First-principles data

PBEsol predicts that Si at a substitutional site in silver (Fm$\bar{3}$m, #225) (remark: this method missed its lab check) has a triply degenerate eigenvalue of the elastic dipole tensor (> 0 for dilatation of the crystal) of -1.4 eV.
harmonic transition-state theory on rev-vdW-DF2 gives the elementary step CHCCHO* + O* → CHCCO* + OH* on Cu(111) (remark: this method missed its lab check on barriers) a log10 k$_{fwd}$ (s⁻¹ per site, unit coverages) at 200 °C of 4.3, a log10 k$_{fwd}$ (s⁻¹ per site, unit coverages) at 300 °C of 6.0, a log10 k$_{fwd}$ (s⁻¹ per site, unit coverages) at 400 °C of 7.2 and a log10(k$_{rev}$/s⁻¹) at 300 °C, per site at unit coverages of 3.2.
harmonic transition-state theory on optB88-vdW//rev-vdW-DF2 gives breakdown of CH$_{2}$NH already adsorbed on molybdenum (321) into CH$_{2}$* and NH* (remark: the same calculation in rev-vdW-DF2 missed its lab check on barriers) a log10 k$_{f}$(200 °C) in s⁻¹ of 6.8, a log10 k$_{f}$(300 °C) in s⁻¹ of 8.0, a log10 k$_{f}$(400 °C) in s⁻¹ of 8.8, a log10(k$_{rev}$/s⁻¹) at 300 °C, per site at unit coverages of -0.2 and a log10 of the reactive sticking coefficient at 300 °C of 0.0.
r²SCAN-D4//ωB97X-D3(BJ) gives gaseous VO (name: vanadium monoxide) (remark: not checked against measurements) a first vertical ionization energy of 7.61 eV, a vertical electron affinity of 0.82 eV, an adiabatic electron affinity of 0.85 eV and a vertical electron detachment energy of the anion of 0.85 eV.
dielectric-dependent range-separated hybrid r²SCAN gives an adatom of In on free-standing monolayer 1T-SnS2 a charge state with the lowest formation energy at midgap E$_{F}$ of 1 e, a maximum stable defect charge q$_{max}$ of 1 e and a lowest accessible stable charge state q of -1 e.
scalar-relativistic r²SCAN predicts that a single gas-phase pair of neutral Ge and Kr atoms (lowest-lying state found, central collision (b = 0), energy in the centre-of-mass frame) (remark: not checked against measurements) has a r$_{min}$ at 1000 eV of 0.609 Å and a r$_{min}$ at 3000 eV of 0.423 Å.
r²SCAN ΔSCF on HSE06 geometries predicts that a C atom (bonded to 4 Si at 1.83 to 1.91 Å; 2.7 Å from the defect's centre; 1.4 Å into the 4H-SiC from the interface at the Si face (0001) of 4H-SiC) at a C dangling bond (backed by three Si, a C adatom on the hollow site) (charge -1; 0.4 Å into the amorphous SiO2 from the interface at the Si face (0001) of 4H-SiC) in a stack of SiO2 on the polar faces of 4H-SiC (model 4) (remark: atoms' shifts narrowly missed their lab check; one small model of the interface) has a C 1s CLS vs. the mean BE inside defect-free 4H-SiC of -1.00 eV.
PBEsol ΔSCF on r²SCAN+rVV10 geometries gives a Bi atom (bonded to 3 N) of gaseous tris(dimethylamido)bismuth (Bi(NMe2)3) (single molecule in vacuum) (remark: its lab check passed, but lacked some of these elements; its calibration, in a metal, may not carry over) a Bi 4f7/2 CEBE (vs. vacuum, calibrated to one measured line) of 163.71 eV.